Simulation summary

formula & symmetry & functional & result \\
\hline
MgSc$_5$S$_6$ & C2/m, #12 & DFT-r2SCAN & interband ε2 (0.5 eV) 148; interband ε2 (0.75 eV) 32; interband ε2 (1 eV) 11; interband ε2 (1.25 eV) 6.2; interband ε2 (1.5 eV) 3.9; interband ε2 (2 eV) 2.0 \\
LaRh$_3$Pt$_2$ & P6/mmm, #191 & DFT-r2SCAN & shear modulus 81.2 GPa; Young's modulus 213 GPa; Poisson ratio 0.31; density 13 g/cm³; hydrostatic bulk modulus 188 GPa; universal anisotropy index 0.23 \\